With DFT (r2SCAN), we obtain for GeRuO4 (space group P2_1/c, monoclinic) a density ρ of 6.61 g/cm^3, an energy relative to competing phases of 3 meV/atom and a cohesion energy of 5.09 eV/atom.
With r2SCAN+rVV10, we obtain for GeV2S5 (space group C2, monoclinic) a density ρ of 3.37 g/cm^3, an energy relative to competing phases of 39 meV/atom and a cohesion energy of 4.56 eV/atom.
Calculations on Ba2IrO5 (space group Pnma) with DFT (r2SCAN) yield a density ρ of 7.53 g/cm^3, an energy relative to competing phases of -19 meV/atom and a cohesion energy of 5.24 eV/atom.
With r2SCAN+rVV10, we obtain for gallium aluminum molybdenum telluride (GaAl2MoTe6) (space group P1, triclinic) a density ρ of 5.50 g/cm^3, an energy relative to competing phases of 43 meV/atom and a cohesion energy of 3.55 eV/atom.
With DFT (r2SCAN), we obtain for gallium tantalum oxide (GaTaO2) (space group P-6m2, hexagonal) a density ρ of 9.57 g/cm^3, an energy relative to competing phases of 198 meV/atom, a cohesion energy of 6.13 eV/atom and a DOS at EF of 0.20 per eV per atom.
With DFT (r2SCAN), we obtain for titanium ruthenium germanide (Ti4RuGe) (space group P2_1/m, monoclinic) a density ρ of 6.56 g/cm^3, an energy relative to competing phases of 50 meV/atom, a cohesion energy of 5.39 eV/atom and a DOS at EF of 0.51 per eV per atom.
With DFT-PBEsol, we obtain for the Re-Al compound Re3Al (space group Pm-3n, cubic) a density ρ of 16.85 g/cm^3, an energy relative to competing phases of 250 meV/atom and a DOS at EF of 0.64 per eV per atom.
Calculations on silver iridium oxide (Ag2Ir2O5) (space group C2/m, monoclinic) with DFT (r2SCAN) yield a density ρ of 8.40 g/cm^3, an energy relative to competing phases of 197 meV/atom and a cohesion energy of 4.28 eV/atom.